With HSE06 on r²SCAN+rVV10 geometries, we obtain for a freestanding HfO2 membrane with (101) faces and 8 cation layers, derived from the polar oIII polymorph (Pca2_1) (Ps along c, 1 × (NH2⁻ on the + face, H⁺ on the − face) adsorbed per cell of area 36 Å²) (remark: not checked against measurements) a surface energy (mean of both faces, relative to the crystal and free NH3 at 0 K) of 1.39 J/m^2, an E_form from bulk monoclinic P21/c and free molecular NH3 at 0 K of 467.5 meV per cation, a relative energy of the parent bulk polymorph, referenced to bulk monoclinic P21/c of 72.4 meV per cation and a ΔE_rxn per pair of charges added to the faces (clean-slab reference, NH3 consumed, exothermic if negative) of -2.417 eV. Calculations on an m-ZrO2 (-101) slab in vacuum (P21/c, 7 cation layers) (adsorbate-free) with one-shot HSE06 on r²SCAN+rVV10 orbitals and geometries (remark: not checked against measurements) yield a surface energy (mean of both faces) of 1.35 J/m^2 and a relative energy with the bulk monoclinic (P21/c) phase set to zero of 427.5 meV per cation. Calculations on the (10-11) surface of WAl5 (space group P6322) (outer planes as cut: Al/Al/Al/Al at depths of 0.0/0.3/0.6/1.0 Å, number 3 by rising energy of 3 such terminations, which differ deeper down) with r²SCAN+rVV10//rev-vdW-DF2 (remark: not checked against measurements) yield a surface energy (at mid-range chemical potentials) of 1.81 J/m^2. Calculations on a slab model of the orthorhombic Pbcn Hf0.5Zr0.5O2 (010) surface (free-standing, 5 cation layers) (indexed with a = 4.9 Å, b = 5.7 Å, c = 5.2 Å, alternating Hf/Zr layers, no adsorbates) with one-shot HSE06 on r²SCAN+rVV10 orbitals and geometries (remark: not checked against measurements) yield a surface energy (mean of both faces) of 1.30 J/m^2, a relative energy with the bulk monoclinic (P21/c) phase set to zero of 501.2 meV per cation and a relative energy of the parent bulk polymorph, referenced to bulk monoclinic P21/c of 82.2 meV per cation. With r²SCAN+rVV10, we obtain for I41/amd TiO2 (anatase) as a freestanding (101) slab 4 cation layers thick (2×1 supercell, 1 NH3 adsorbed on each surface per 39 Å² cell) (remark: not checked against measurements) a surface energy (mean of both faces, relative to the crystal and free NH3 at 0 K) of 0.35 J/m^2. Calculations on a freestanding (01-12)-oriented α-Al2O3 (corundum structure, R-3c) film 8 cation layers thick (orientation referred to a 4.8 Å × 4.8 Å × 13.0 Å cell, in-plane strain εxx = εyy = +2%, uncovered faces) with one-shot HSE06 on r²SCAN+rVV10 orbitals and geometries (remark: not checked against measurements) yield a surface energy (mean of both faces, relative to the equally strained crystal) of 1.76 J/m^2, an energy relative to the bulk α (corundum, R-3c) phase without strain of 369.1 meV per cation and an energy of the equally strained crystal that it was cut from relative to the bulk α (corundum, R-3c) phase without strain of 21.7 meV per cation. With RPBE//rev-vdW-DF2, we obtain for the (101) face of Ni2Si (space group #62) (outer planes as cut: Ni/Si/Ni/Ni at depths of 0.0/0.3/0.5/0.6 Å, axes: 5.0 × 3.7 × 7.0 Å) (remark: not checked against measurements) a surface energy of 1.65 J/m^2.